Computed values

## trigonal BaZrNb2O8 [#164]
DFT-r2SCAN results
volume: 18.2 Å³ per atom

## TaW2Mo5 [I4/mmm], neutral W-on-Ta antisite, 32-atom cell
DFT-r2SCAN results
mean outward shift of the defect site's first shell of neighbours: -0.019 Å
largest shift of a host atom: 0.019 Å

## stannite Cu2HgGeS4 [I-42m], Pb substituting for Hg, 1 in 4
DFT-r2SCAN results
substitution energy: 0.00 eV

## monoclinic K2TaNbO6 [#8], Ti_Nb defect, 1 in 4
DFT-PBEsol results
substitution energy: 1.38 eV

## trigonal Bi4Sb2Se3Te6 [#156], P_Se defect (site 3 of 3), 1 in 9
HSE06+D3(BJ) results
calculated widest gap near the Fermi level: 0.499 eV
calculated gap between filled and empty levels: 0.000 eV

## tetragonal Cs3H2F [#139]
DFT-PBEsol results
formation energy: -1.03 eV per atom

## orthorhombic MoReSe4 [#59], 2D form, 1 layer
HSE06+D3(BJ) results
remark: doubtful: it includes the strain energy of another functional's geometry
formation energy: -0.29 eV per atom

## tetragonal Pd2Ge [#139], neutral Pd_Ge defect, 24-atom cell
DFT-HSE06 results
density of states within about 0.4 eV of the Fermi level: 0.272 states/eV per atom